{"compound": "a free-standing (001) film of 6 cation layers cut from polar orthorhombic (Pca21) ZrO2", "system": "polar axis c, 1×2 cell, with 2 × (OH⁻ added on the positive face and H⁺ added on the negative face), doped with 2 Sm for Zr and 1 O vacancy per 53 Å² cell, dopants in the outermost cation layer at the polarization's positive face", "method": "LDA on r²SCAN+rVV10 geometries", "remark": "not checked against measurements; includes a lasting rearrangement of the host", "solution energy of Sm taking up bixbyite Sm2O3 and giving off monoclinic ZrO2 [eV per Sm]": -0.464}